DFT results

CrB-type yttrium monosilicide by PET-OMAD-S (machine-learned potential) -> compression modulus 88 GPa
InGa3AlAs5 in R3m, rhombohedral by PBEsol -> mean atomic volume 23.8 Å³ per atom
Li2MgZnN2 in R3m by PBEsol+U -> hole effective mass (harmonic mean over directions) 0.437 m_e
HfNbCS in P-6m2, hexagonal by r²SCAN -> formation energy -1.26 eV per atom
antiperovskite Ca3SnO in Pm-3m, cubic, +1.5% biaxial strain in the (111) plane, other dimensions held by HSE06 (remark: without LO-TO splitting) -> highest optical phonon frequency at Γ 280 cm⁻¹
Na3Sr3AsSb2 in P-62m, hexagonal by PET-OMat-S (machine-learned potential) (remark: without LO-TO splitting) -> highest optical phonon frequency at Γ 194 cm⁻¹
MgHg2ZnSe4 in R3m, rhombohedral by r²SCAN+D3(BJ)-ATM -> formation energy -0.67 eV per atom
half-Heusler HfIrBi in F-43m, cubic by PET-OMat-S (machine-learned potential) (remark: without LO-TO splitting) -> highest optical phonon frequency at Γ 150 cm⁻¹
InAl3AsSb3 in P3m1, trigonal by HSE06 -> calculated E_g 0.27 eV
HfZr4Se10 in P-3m1, trigonal, +3% uniaxial strain along [11-20], other dimensions held by rVV10 -> lowest optical-branch frequency at the BZ center (negative for an imaginary mode) 12.53 cm⁻¹
YCoSi in P4/nmm, tetragonal by HISS (remark: doubtful: it relaxed to a cell whose proportions differ from the given one's by over 8%) -> calculated E_g 0.00 eV
Sr5CaGe2O2 in I4/mmm by r²SCAN+rVV10 -> formation energy -1.64 eV per atom